Calculated properties

Sr₂C₁₃O₂ (space group P321, trigonal) / optB88-vdW / volume per atom: 12 A^3/atom
La₂RuCu₂ (010) (space group Cmcm, orthorhombic) / r2SCAN / workfunction: 2.2 eV